With one-shot HSE06 on r2SCAN+rVV10 orbitals and geometries, we obtain for a freestanding rutile-type TiO₂ (P42/mnm) nanosheet with (001) faces and a thickness of 10 cation layers (2×2 slab, coverage of 8 HF per 84 Å² on each face) (remark: not checked against measurements) a surface energy per unit area (mean of both faces, relative to the crystal and free HF at 0 K) of -0.94 J/m^2 and a reaction energy per HF taken up by the bare film (negative if exothermic) of -1.480 eV.
With HISS, we obtain for a vacant oxygen site near the boundary between the Al₂O₃ overlayer and gallium-terminated GaAs(001) (5.9 Å into the amorphous Al2O3 from interface 2, the lower cation-terminated (001) face of GaAs against Al2O3, at a site bonded to 3 Al) (remark: one site in one model; one charge is only metastable; includes a wider rearrangement of the stack; a lower structure may be missing; the same calculation in HSE06 missed its lab check) an Et − Ev (+2/0), GaAs of 1.89 eV.